First-principles data

* HfCo6Ga5 (Cmmm): PBEsol+DMFT largest persistent d-electron local moment in the paramagnet 0.277 Bohr magnetons, highest instantaneous on-site magnetic moment of the d electrons 1.397 Bohr magnetons, mass enhancement m*/m 1.561
* Mn$_{4}$AlGa$_{3}$Ge$_{4}$ (I4mm): PBEsol+DMFT largest persistent d-electron local moment in the paramagnet 2.196 Bohr magnetons, highest instantaneous on-site magnetic moment of the d electrons 2.751 Bohr magnetons
* VMo$_{3}$B$_{4}$ (Pm): PBEsol+DMFT largest persistent d-electron local moment in the paramagnet 0.152 Bohr magnetons, highest instantaneous on-site magnetic moment of the d electrons 1.768 Bohr magnetons, mass enhancement m*/m 1.125
* IrPt4Ni7 (P-3m1): PBEsol+DMFT largest persistent d-electron local moment in the paramagnet 0.477 Bohr magnetons, highest instantaneous on-site magnetic moment of the d electrons 1.061 Bohr magnetons
* Mn$_{3}$V$_{3}$Si$_{2}$ (Pn$\bar{3}$m): PBEsol+DMFT largest persistent d-electron local moment in the paramagnet 1.238 Bohr magnetons, highest instantaneous on-site magnetic moment of the d electrons 2.217 Bohr magnetons, mass enhancement m*/m 2.208
* R-phase BiFeO$_{3}$, $\mathrm{Pt_{Fe}}$, substitution level 1/8: PBEsol+DMFT largest persistent d-electron local moment in the paramagnet 4.695 Bohr magnetons, highest instantaneous on-site magnetic moment of the d electrons 4.723 Bohr magnetons
* Co$_{3}$Al$_{4}$ (R3m): PBEsol+DMFT largest persistent d-electron local moment in the paramagnet 0.691 Bohr magnetons, highest instantaneous on-site magnetic moment of the d electrons 1.544 Bohr magnetons
* V$_{3}$Ru$_{2}$Fe$_{2}$ (R$\bar{3}$m): PBEsol+DMFT largest persistent d-electron local moment in the paramagnet 1.413 Bohr magnetons, highest instantaneous on-site magnetic moment of the d electrons 2.198 Bohr magnetons, mass enhancement m*/m 2.578
* Zr$_{2}$Co$_{6}$B (Fm$\bar{3}$m), $\mathrm{Zr_{Co}}^{0}$, 36-atom host supercell: PBEsol+DMFT largest persistent d-electron local moment in the paramagnet 0.279 Bohr magnetons, highest instantaneous on-site magnetic moment of the d electrons 1.438 Bohr magnetons
* Fe$_{13}$Ge$_{3}$ (Pm$\bar{3}$m), $\mathrm{Li_{Fe}}$ (site 2 of 4), substitution level 1/26: PBEsol+DMFT largest persistent d-electron local moment in the paramagnet 2.397 Bohr magnetons, highest instantaneous on-site magnetic moment of the d electrons 2.638 Bohr magnetons
* Mg$_{14}$MnGa (P$\bar{6}$m2): PBEsol+DMFT largest persistent d-electron local moment in the paramagnet 3.481 Bohr magnetons, highest instantaneous on-site magnetic moment of the d electrons 3.583 Bohr magnetons
* Li2MgRuO4 (P2/m), neutral Ru vacancy, 32-atom cell: PBEsol+DMFT largest persistent d-electron local moment in the paramagnet 2.406 Bohr magnetons, highest instantaneous on-site magnetic moment of the d electrons 2.715 Bohr magnetons
* Ti$_{2}$W$_{2}$CN (I$\bar{4}$m2), (100) facet, 4.2 Å thick film: PBEsol+DMFT largest persistent d-electron local moment in the paramagnet 0.140 Bohr magnetons, highest instantaneous on-site magnetic moment of the d electrons 1.543 Bohr magnetons, mass enhancement m*/m 1.112
* TlCoCl3 (P63/mmc): PBEsol+DMFT largest persistent d-electron local moment in the paramagnet 2.868 Bohr magnetons, highest instantaneous on-site magnetic moment of the d electrons 2.892 Bohr magnetons
* NbCo3Ni3Al (Amm2): PBEsol+DMFT largest persistent d-electron local moment in the paramagnet 0.490 Bohr magnetons, highest instantaneous on-site magnetic moment of the d electrons 1.736 Bohr magnetons
* Ta$_{2}$VN$_{3}$ (P$\bar{6}$m2): PBEsol+DMFT largest persistent d-electron local moment in the paramagnet 0.056 Bohr magnetons, highest instantaneous on-site magnetic moment of the d electrons 1.680 Bohr magnetons